{"formula": "HfTiMoSi6", "sg": "P2", "xc": "r2SCAN+SOC", "electronic density of states near the Fermi level (within about 0.4 eV) [states/eV per atom]": 0.270}
{"formula": "CaCr2HfO6", "sg": "R3", "xc": "r2SCAN+rVV10", "maximum site-projected spin moment [μ_B]": 2.504}
{"formula": "Co2WSi2", "sg": "I4/mmm", "case": "(100)-oriented surface, 3.5 Å thick layer", "xc": "DFT (PBEsol)", "WF [eV]": 4.68}
{"formula": "PdNi", "case": "thin (11-20)-oriented layer, approx. thickness 8 Å, Pt instead of the outermost Pd", "xc": "HSE03", "electronic density of states near the Fermi level (within about 0.2 eV) [states/eV per atom]": 0.284, "spin polarization around the Fermi energy [%]": -28.58, "maximum site-projected spin moment [μ_B]": 1.294}
{"formula": "rock-salt HfN", "sg": "Fm-3m", "case": "Mg substituting for Hf, 1 in 27", "xc": "rev-vdW-DF2", "electronic density of states near the Fermi level (within about 0.4 eV) [states/eV per atom]": 0.268}
{"formula": "Zn5SSe4", "sg": "I-4", "case": "I substituting for Se, 1 in 16", "xc": "DFT (r2SCAN)", "lattice parameter a [Å]": 8.956, "unit cell dimension c [Å]": 5.665, "average distance from the impurity site to the 4 nearest atoms [Å]": 2.809, "relative change in volume per atom [%]": 3.002}
{"formula": "La2Y3LuO9", "sg": "P3m1", "case": "v_{Y}^× defect (site 2 of 3), simulation box of 45 atoms", "xc": "r2SCAN+D3(BJ)", "total spin moment per cell [μ_B]": 3, "maximum site-projected spin moment [μ_B]": 0.338}
{"formula": "Nb2CSe2", "sg": "R-3m", "case": "sheet, 2 layers", "xc": "DFT-LDA", "electronic density of states near the Fermi level (within about 0.2 eV) [states/eV per atom]": 0.237}
{"formula": "W2V2S7Se", "sg": "P1", "case": "Cr substituting for V (site 1 of 2), 1 in 4", "xc": "rVV10", "electronic density of states near the Fermi level (within about 0.4 eV) [states/eV per atom]": 0.367, "spin polarization around the Fermi energy [%]": -21.77, "total spin moment per cell [μ_B]": 0.699, "maximum site-projected spin moment [μ_B]": 1.317}
{"formula": "Mg3BeCd2Se6", "sg": "P1", "xc": "DFT (r2SCAN)", "average volume per atom [Å³ per atom]": 25.2}
{"formula": "HfAs", "sg": "Cmcm", "case": "(001) surface, 4.4 Å film", "xc": "optB86b-vdW", "electronic density of states near the Fermi level (within about 0.2 eV) [states/eV per atom]": 0.556}
{"formula": "Cd7Se6Te", "sg": "R3m", "case": "Cd_{i}^× defect, simulation box of 42 atoms", "xc": "HSE03", "theoretical largest E_g near the Fermi energy [eV]": 0.418, "theoretical energy separation between the highest filled and lowest empty states [eV]": 0.163}
{"formula": "HfIrCuAl", "sg": "F-43m", "case": "(110)-oriented surface, 4.4 Å thick layer", "xc": "r2SCAN+SOC", "WF [eV]": 4.07}
{"formula": "RbK2H2F", "sg": "I4/mmm", "xc": "DFT (PBEsol)", "softest optical mode frequency at q = 0 (negative if unstable) [1/cm]": 62.03, "relative permittivity ε_r (electronic contribution, averaged over directions)": 2.596, "static refractive index n(0) averaged over directions": 1.611, "extraordinary minus ordinary refractive index": 0.003}
{"formula": "BaYZn2Ge2", "case": "thin (11-20)-oriented layer, thickness: approx. 8 Å, indexing: ordered cell", "xc": "hybrid DFT (HSE06)", "theoretical electronic band gap [eV]": 0.00}
{"formula": "Cd5Hg3Te8", "sg": "Fmm2", "case": "Tl_{Hg} defect (site 1 of 2), 1 out of 6", "xc": "hybrid DFT (HSE06)", "theoretical largest E_g near the Fermi energy [eV]": 0.419, "theoretical energy separation between the highest filled and lowest empty states [eV]": 0.000}